Simulation summary

Crystal; Space group; System; Theory; Computed bandgap [eV]
Hf2PtNiGe2; R3m; on the lattice of Ti2PtNiGe2; GW (G₀W₀@r²SCAN); 1.31
monoclinic Sc₂O₂IBr; C2/m; -; vdW-DF2; 1.78